DFT results

At the WC level, a (001)-oriented baddeleyite-type titanium dioxide surface (10.0 Å thick film) shows a CBM depth below vacuum of 4.9 eV. Experiment gives TiO2 (rutile, P42/mnm) an electron affinity of 4 eV.
At the HSEsol level, a (110)-oriented tetragonal silicon disulfide surface (7.8 Å thick film) shows a CBM depth below vacuum of 4.2 eV.
At the DFT (PBE) level, the (010) surface of SnGeSeTe in Cm (8.4 Å film) shows a CBM depth below vacuum of 4.0 eV.
According to rev-vdW-DF2, a freestanding sheet of WMoS₂Te₂ in Cm (1-layer-thick film) has a CBM depth below vacuum of 3.9 eV.
At the vdW-DF-cx level, a (110)-oriented GeSiO₄ surface in C222₁ (15.2 Å thick film) shows a CBM depth below vacuum of 4.2 eV.
At the DFT (PBEsol) level, the (11-20) surface of MgZn3S2Se2 in P3m1 (3.9 Å film) shows a CBM depth below vacuum of 3.3 eV.
According to PW91, a (100)-oriented γ-TaNO surface (6.2 Å thick film) has a CBM depth below vacuum of 5.0 eV.
According to HSE06@PBE, Te substituting for Se (site 3 of 3) in a sheet of Hf2SnS3Se3 (1 in 9) has a CBM depth below vacuum of 5.2 eV.
At the SCAN level, a freestanding sheet of Janus SnSSe in P3m1 (N = 2 layers) (remark: doubtful) shows a CBM depth below vacuum of 5.6 eV.
According to DFT (PBEsol), a (112̄0)-oriented Zn₄SSe₃ surface in R3m (3.9 Å thick film) has a CBM depth below vacuum of 3.3 eV.
According to HSE06@PBE, a (110)-oriented anatase-type zirconium dioxide surface (7.0 Å thick film) has a CBM depth below vacuum of 1.8 eV. In the lab, ZrO2 (phase not stated) shows an electron affinity of 2.5 eV.
According to DFT-LDA, a freestanding sheet of ZrS₂ (zirconium disulfide) has a CBM depth below vacuum of 5.5 eV.